{"compound": "amorphous HfO2 surface at a coverage of 6.7 F atoms per nm²", "system": "S atom (bonded to H and C, and to Hf of the surface) of intact adsorbed EtSH, adsorbed at a surface density of 0.84 × 10¹⁴ per cm²", "method": "HSE06 ΔSCF on r²SCAN+rVV10 geometries", "remark": "its lab check passed, but had no case like this; one small patch, and a learned potential made the glass; the surface is metastable, as it has a lower form", "S 2p3/2 core ionization energy (relative to the vacuum level of the surface with no adsorbate, calibrated using one experimental peak) [eV]": 169.66}